Formula & Space group & Functional & Interband ε2 (0.5 eV) & Interband ε2 (0.75 eV) & Interband ε2 (1 eV) & Interband ε2 (1.25 eV) & Interband ε2 (1.5 eV) & Interband ε2 (2 eV) \\
\hline
ZrRhZn₂ & Pmmn, no. 59 & r²SCAN & 18 & 13 & 13 & 25 & 28 & 24 \\